Simulation summary

Crystal & System & Functional & Remark & Core-level Rh 3d5/2 binding energy (from the Fermi level, calibrated to one measured line) [eV] & Core-level Rh 3d5/2 binding-energy shift (relative to the substrate's own line) [eV] & Initial-state part of the Rh 3d5/2 shift (relative to the substrate's own line) [eV] & Final-state (screening) part of the Rh 3d5/2 shift (relative to the substrate's own line) [eV] \\
\hline
bare Rh(111) & surface Rh atom (bonded to 9 Rh, and to Cl and Ga of the adsorbate; 0.1 Å above the adsorbate-free surface's top heavy atom) beside reacted GaCl3 (split into ClGa (on Rh) and 2 × Cl (on Rh)), coverage 1.01 per nm² & r²SCAN ΔSCF on r²SCAN+rVV10 geometries & its lab check passed, but had no case like this; other products may be lower & 306.87 & -0.35 & -0.44 & 0.09 \\